First-principles data

| formula | case | method | remark | result |
|---|---|---|---|---|
| bare Ir(111) | N atom (bonded to H, and to 3 Ir of the surface) of intact adsorbed NH, coverage 0.98 per nm² | r2SCAN ΔSCF on r2SCAN+rVV10 geometries | - | nitrogen 1s electron binding energy below the Fermi level after calibration against a single experimental peak 398.04 eV |
| α-cristobalite SiO2(101) with 4.9 single silanols per nm² | N atom (in C16H41HfN4; bonded to 2 C and Hf; N-C 1.45 to 1.46 Å, N-Hf 2.03 Å; one of 2 alike) of reacted Hf(NEt2)4 (turned into C16H41HfN4 (with H from the slab, on O)), coverage 0.61 per nm² | PBEsol ΔSCF on r2SCAN+rVV10 geometries | its lab check passed, but had no case like this; other products may be lower | nitrogen 1s ionisation energy referred to the adsorbate-free surface's vacuum level after calibration against a single measured line 402.54 eV |
| (001)-oriented anatase TiO2 after surface hydroxylation (4.7 × 10¹⁴ terminal OH groups/cm²) | N atom (in C8H25HfN4; bonded to 2 C and Hf; one of 2 alike) of reacted Hf(NMe2)4 (turned into C8H25HfN4 (with H from the slab, on O and Ti)), adsorbed at a surface density of 0.78 × 10¹⁴ per cm² | HSE06 ΔSCF on r2SCAN+rVV10 geometries | its lab check passed, but had no case like this; the real surface's full reconstruction is left out; other products may be lower | nitrogen 1s ionisation energy referred to the adsorbate-free surface's vacuum level after calibration against a single measured line 403.01 eV |
| Si3N4(0001) (β phase, NH2: 6.0 nm⁻², NH: 6.0 nm⁻²) | surface N atom (bonded to 2 H, and to C of the adsorbate; accepting an H bond from N; 1.5 Å above the adsorbate-free surface's top heavy atom) beside reacted butanal (turned into C4H10NO (with NH2 from the slab, on Si)), adsorbed at a surface density of 0.67 × 10¹⁴ per cm² | PBEsol ΔSCF on r2SCAN+rVV10 geometries | its lab check passed, but had no case like this; other products may be lower | nitrogen 1s ionisation energy referred to the adsorbate-free surface's vacuum level after calibration against a single measured line 403.57 eV; E_B(N 1s) − E_B(substrate N 1s) 3.01 eV |
| AlN(0001) with 3/4 ML of F (1 ML = one per top-layer Al atom) | - | HSE06 ΔSCF on r2SCAN+rVV10 geometries | its lab check passed, but had no case like this; the slab has an unscreened polarization field | N 1s binding energy (interior line, about 5 Å deep, referenced to the vacuum level, calibrated to one measured line) 403.48 eV |
| bare Si(100) slab with p(2×2) dimer buckling | N atom (bonded to 2 N) of intact adsorbed benzotriazole, adsorbed at a surface density of 0.85 × 10¹⁴ per cm² | HSE06 ΔSCF on r2SCAN+rVV10 geometries | its lab check passed, but had no case like this; less sure, as electrons probably drifted into a level that the hole pulls down | nitrogen 1s ionisation energy referred to the adsorbate-free surface's vacuum level after calibration against a single measured line 405.62 eV |
| bare (100) face of TiN | N atom (bonded to 3 H, and to Ti of the surface) of intact adsorbed NH3, adsorbed at a surface density of 0.86 × 10¹⁴ per cm² | PBEsol ΔSCF on r2SCAN+rVV10 geometries | its lab check passed, but had no case like this | nitrogen 1s electron binding energy below the Fermi level after calibration against a single experimental peak 400.68 eV; E_B(N 1s) − E_B(substrate N 1s) 3.25 eV |
| W(110) (clean surface) | N atom (in C8H22MoN4; bonded to 2 C and Mo, and to W of the surface; N-C 1.45 to 1.47 Å, N-Mo 2.20 Å, N-surface W 2.12 Å) of reacted Mo(NMe2)4 (split into C8H22MoN4 (on W) and 2 × H (on W)), adsorbed at a surface density of 0.88 × 10¹⁴ per cm² | r2SCAN ΔSCF on r2SCAN+rVV10 geometries | its lab check passed, but had no case like this; other products may be lower | nitrogen 1s electron binding energy below the Fermi level after calibration against a single experimental peak 398.63 eV |
| bare (110) face of NiAl | N atom (bonded to 2 C and Si, and to Al of the surface; one of 2 alike) of intact adsorbed SiH(NMe2)3, adsorbed at a surface density of 1.08 × 10¹⁴ per cm² | PBEsol ΔSCF on r2SCAN+rVV10 geometries | its lab check passed, but had no case like this; at best metastable, as a reacted form is lower; the hole is probably overscreened in this small cell | nitrogen 1s electron binding energy below the Fermi level after calibration against a single experimental peak 399.97 eV |
| Ru(0001) (clean surface) | N atom (bonded to 2 C and Ta; one of 2 alike) of intact adsorbed Ta(NMe2)5, adsorbed at a surface density of 0.99 × 10¹⁴ per cm² | RPBE ΔSCF on r2SCAN+rVV10 geometries | its lab check passed, but had no case like this; at best metastable, as a reacted form is lower; the hole is probably overscreened in this small cell; a charge-transfer final state, so the main line may lie higher | nitrogen 1s electron binding energy below the Fermi level after calibration against a single experimental peak 397.82 eV |
| bare (0001) surface of α-Al2O3 | N atom (bonded to 2 C and Zr) of intact adsorbed Zr(NMe2)4, adsorbed at a surface density of 0.73 × 10¹⁴ per cm² | HSE06 ΔSCF on r2SCAN+rVV10 geometries | its lab check passed, but had no case like this | nitrogen 1s ionisation energy referred to the adsorbate-free surface's vacuum level after calibration against a single measured line 402.81 eV |
| bare C54-TiSi2(001) | N atom (bonded to 2 C and Si, and to Ti of the surface; one of 2 alike) of intact adsorbed SiH2(NEt2)2, coverage 0.64 per nm² | PBEsol ΔSCF on r2SCAN+rVV10 geometries | its lab check passed, but had no case like this; the thin slab distorts; the surface is metastable, as it has a lower form; partly dissociated, with a bond stretched by over 18% | nitrogen 1s electron binding energy below the Fermi level after calibration against a single experimental peak 398.41 eV |
| Rh(111) (clean surface) | N atom (bonded to 2 C and Si, and to Rh of the surface) of intact adsorbed SiMe3(NMe2), adsorbed at a surface density of 1.01 × 10¹⁴ per cm² | RPBE ΔSCF on r2SCAN+rVV10 geometries | its lab check passed, but had no case like this | nitrogen 1s electron binding energy below the Fermi level after calibration against a single experimental peak 399.26 eV |
| clean CoSi2(111) with the surface stacking sequence Si/Co/Si | N atom (in H7NSi3; bonded to 3 Si, and to Si of the surface) of reacted trisilylamine (split into H7NSi3 (on Co and Si), H (on Co) and H (on Co and Si)), adsorbed at a surface density of 0.91 × 10¹⁴ per cm² | r2SCAN ΔSCF on r2SCAN+rVV10 geometries | its lab check passed, but had no case like this; other products may be lower | nitrogen 1s electron binding energy below the Fermi level after calibration against a single experimental peak 397.97 eV |
| non-crystalline HfO2 carrying 6.7 OH per nm² of surface | N atom (in C8H25N4Sn; bonded to 2 C and Sn) of reacted Sn(NMe2)4 (turned into C8H25N4Sn (with H from the slab, on Hf and O)), adsorbed at a surface density of 0.84 × 10¹⁴ per cm² | PBEsol ΔSCF on r2SCAN+rVV10 geometries | its lab check passed, but had no case like this; one small patch, and a learned potential made the glass; other products may be lower | nitrogen 1s ionisation energy referred to the adsorbate-free surface's vacuum level after calibration against a single measured line 402.58 eV |
| bare RuAl(110) | N atom (in C6H18N3Sn; bonded to 2 C and Sn, and to Al of the surface) of reacted Sn(NMe2)4 (split into C6H18N3Sn (on Al and Ru) and C2H6N (on Al and Ru)), coverage 1.00 per nm² | PBEsol ΔSCF on r2SCAN+rVV10 geometries | its lab check passed, but had no case like this; other products may be lower | nitrogen 1s electron binding energy below the Fermi level after calibration against a single experimental peak 398.15 eV |
| clean a-InGaZnO4 slab | N atom (in C9H17N2Zr; bonded to 2 C and Zr, and to Zn of the surface; one of 2 alike) of reacted ZrCp(NMe2)3 (split into C9H17N2Zr (on O and Zn) and C2H6N (on Ga)), adsorbed at a surface density of 0.86 × 10¹⁴ per cm² | PBEsol ΔSCF on r2SCAN+rVV10 geometries | its lab check passed, but had no case like this; one small patch, and a learned potential made the glass; other products may be lower | nitrogen 1s ionisation energy referred to the adsorbate-free surface's vacuum level after calibration against a single measured line 404.69 eV |
| Pt(111) (clean surface) | N atom (in C2H6N; bonded to 2 C, and to 2 Pt of the surface) of the adsorbed product of the step SiMe3(NMe2) → SiMe3* + NMe2*, adsorbed at a surface density of 0.94 × 10¹⁴ per cm² | RPBE ΔSCF on r2SCAN+rVV10 geometries | its lab check passed, but had no case like this; the program warned about the relaxation's electronic state; the product may have lower forms | nitrogen 1s electron binding energy below the Fermi level after calibration against a single experimental peak 398.57 eV |
| gaseous nitrous oxide (N2O) | N atom (bonded to N and O), isolated molecule | HSE06 ΔSCF on r2SCAN+rVV10 geometries | - | N 1s photoelectron peak position on a vacuum-referenced binding-energy scale calibrated with one experimental line 412.86 eV; E_B(N 1s) − E_B(N 1s of N bonded to 3 H in gas-phase NH3) 7.34 eV |
| gaseous bis(tert-butylimido)bis(dimethylamido)molybdenum (Mo(NtBu)2(NMe2)2) | N atom (bonded to C and Mo; one of 2 alike), isolated molecular species | RPBE ΔSCF on r2SCAN+rVV10 geometries | its lab check passed, but lacked some of these elements | N 1s photoelectron peak position on a vacuum-referenced binding-energy scale calibrated with one experimental line 401.99 eV; E_B(N 1s) − E_B(N 1s of N bonded to 3 H in gas-phase NH3) -3.53 eV |
| gaseous ethylmethylamine (HNEtMe) | N atom (bonded to H and 2 C), isolated molecular species | r2SCAN ΔSCF on r2SCAN+rVV10 geometries | - | N 1s photoelectron peak position on a vacuum-referenced binding-energy scale calibrated with one experimental line 404.64 eV; E_B(N 1s) − E_B(N 1s of N bonded to 3 H in gas-phase NH3) -0.88 eV; initial-state contribution to the N 1s core-level shift relative to N bonded to 3 H in gas-phase NH3 0.14 eV; final-state term of ΔBE(N 1s) vs. gas-phase NH3 (reference N bonded to 3 H) -1.02 eV |
| Mo(110) (clean surface) | N atom (bonded to 2 C and Zr, and to Mo of the surface; one of 3 alike) of intact adsorbed Zr(NMe2)4, adsorbed at a surface density of 0.89 × 10¹⁴ per cm² | r2SCAN ΔSCF on r2SCAN+rVV10 geometries | its lab check passed, but had no case like this | nitrogen 1s electron binding energy below the Fermi level after calibration against a single experimental peak 398.65 eV |
| Cu(111) (clean surface) | N atom (in C4H13AlN; bonded to 3 C and Al) of reacted AlH3(NEtMe2) (split into C4H13AlN (on Cu) and H (on Cu)), adsorbed at a surface density of 1.14 × 10¹⁴ per cm² | PBEsol ΔSCF on r2SCAN+rVV10 geometries | its lab check passed, but had no case like this; other products may be lower; the hole is probably overscreened in this small cell | nitrogen 1s electron binding energy below the Fermi level after calibration against a single experimental peak 401.24 eV |
| clean NiSi(010) surface (indexed in Pnma with b as the shortest axis) | N atom (bonded to N) of intact adsorbed N2, adsorbed at a surface density of 0.89 × 10¹⁴ per cm² | RPBE ΔSCF on r2SCAN+rVV10 geometries | its lab check passed, but had no case like this; the thin slab distorts; the surface is metastable, as it has a lower form | nitrogen 1s electron binding energy below the Fermi level after calibration against a single experimental peak 399.40 eV |